Computed values

gas-phase reaction TiH(OtBu)3 → Ti(OtBu)2 + tBuOH by ωB97M(2)//PBE0-D3(BJ) (remark: not checked against measurements) => 298 K reaction enthalpy 283.7 kJ/mol
gas-phase reaction Zn(N(CH3)2)(C2H5) → ZnH(N(CH3)2) + C2H4 by r2SCAN+rVV10//PBE0-D3(BJ) (remark: not checked against measurements) => ΔH$_r$(T = 298 K) 109.0 kJ/mol
the gas-phase reaction Ga(OMe)3 + HF → GaF(OMe)2 + MeOH by ωB97M-V//PBE0-D3(BJ) (remark: not checked against measurements) => 298 K reaction enthalpy -28.4 kJ/mol, free energy change ΔG for the reaction at 298 K, 1 bar -33 kJ/mol, free energy change ΔG for the reaction at 500 K, 1 bar -38 kJ/mol, free energy change ΔG for the reaction at 700 K, 1 bar -43 kJ/mol
gas-phase reaction Zn(OtBu)2 + HF → ZnF(OtBu) + tBuOH by ωB97M-V//PBE0-D3(BJ) (remark: not checked against measurements) => 298 K reaction enthalpy -30.7 kJ/mol, free energy change ΔG for the reaction at 298 K, 1 bar -41 kJ/mol, free energy change ΔG for the reaction at 500 K, 1 bar -50 kJ/mol, free energy change ΔG for the reaction at 700 K, 1 bar -59 kJ/mol
gas-phase reaction WOI3 → WI3 + O by rev-vdW-DF2//PBE0-D3(BJ) (remark: not checked against measurements) => ΔH$_r$(T = 298 K) 746.9 kJ/mol
silylation channel of the gas-phase CuCl + SiHCl$_3$ reaction leading to Cu(SiCl$_3$) + HCl by PW6B95-D3(BJ)//ωB97X-D3(BJ) (remark: not checked against measurements) => ΔH$_r$(T = 298 K) 45.7 kJ/mol
metathesis reaction SiF$_4$ + Si$_2$H$_6$ → SiHF$_3$ + SiH$_3$SiH$_2$F in the gas phase by ωB97M-V//ωB97X-D3(BJ) (remark: not checked against measurements) => ΔH$_r$(T = 298 K) 26.0 kJ/mol, reaction free energy ΔG at 100 °C and 1 bar 14.6 kJ/mol, reaction free energy ΔG at 200 °C and 1 bar 11.8 kJ/mol, reaction free energy ΔG at 300 °C and 1 bar 9.2 kJ/mol, reaction free energy ΔG at 400 °C and 1 bar 6.5 kJ/mol
the gas-phase reaction MoOCl2 → MoOCl + Cl by ωB97M-V//PBE0-D3(BJ) => ΔH$_r$(T = 298 K) 429.5 kJ/mol
gas-phase reaction BH2F → BHF + H by optB88-vdW//PBE0-D3(BJ) (remark: not checked against measurements) => ΔH$_r$(T = 298 K) 427.6 kJ/mol
WO$_2$Cl$_2$ + Si$_2$H$_6$ → WO(SiH$_3$O)(SiH$_3$)Cl$_2$ (addition, gas phase) by PBE0-D3(BJ)//ωB97X-D3(BJ) (remark: not checked against measurements) => ΔH$_r$(T = 298 K) -64.5 kJ/mol
gas-phase oxidative addition of HCl to Rh(CH$_2$CHCH$_2$)(CO) to form RhH(CH$_2$CHCH$_2$)Cl(CO) by r2SCAN-D4//ωB97X-D3(BJ) (remark: the same calculation in ωB97M-V missed its lab check on transition metals' reaction enthalpies) => ΔH$_r$(T = 298 K) -119.9 kJ/mol
gas-phase reaction CH2CHCHCCCH2 → CH2CCCHCCH + H2 by PBE0-D3(BJ) (remark: not checked against measurements) => ΔH$_r$(T = 298 K) 208.9 kJ/mol, Δ$_r$S(298 K, 1 bar) 126 J/(mol K)